- amorphous InGaZnO4 (cooled at 3 K/ps), O atom (bonded to 1 Ga and 3 Zn; 3.03 Å from the defect) at an O vacancy (charge 0; the missing O was bonded to 2 Ga and 1 Zn; nearest metals Zn at 1.4 Å, Ga at 1.6 Å, Ga at 2.6 Å, Ga at 3.2 Å and Zn at 3.5 Å): LAK on r2SCAN geometries (remark: such values missed their lab check; a learned potential made the glass) C_Q (e²qQ/h) of ¹⁷O 2.06 MHz